DFT results

* cubic NiO, +1.6% isotropic strain within the (001) plane: WC (remark: not the ground state) average DOS within approximately ±0.2 eV of the Fermi level 0.683 states/eV per atom, average electron speed at the Fermi level 3.006 10⁵ m/s, spin polarization ratio near the Fermi energy -4.54 %, largest single-site spin moment (m_max) 1.320 Bohr magnetons; vs experiment: unstrained NiO (rock salt, Fm-3m): ordered moment = 2 μB (for Ni)
* Cs2PuO2Br4 [C2/m]: SevenNet-0 (machine-learned potential) bulk elastic modulus 7 GPa
* VIr4Pd3 [I4/mmm]: PBEsol lowest optical phonon frequency at Γ (imaginary shown as negative) 94.90 cm^-1
* W2La8Te4SeS [C2/m]: PBEsol enthalpy of formation -0.94 eV/atom